{"compound": "near-interface Sn_Ga with added F in a-SiO2/a-InGaZnO4 (model 2)", "system": "depth in a-InGaZnO4 = 2.5 Å, relative to interface 1", "method": "HSE06 hybrid DFT", "remark": "one site in one model; includes a wider rearrangement of the stack; its depth differs with its charge; not checked against measurements", "fluorine binding energy with respect to interstitial F 7.0 Å into amorphous InGaZnO4 (positive = bound), Fermi level at the valence-band maximum of amorphous InGaZnO4 [eV]": -1.72}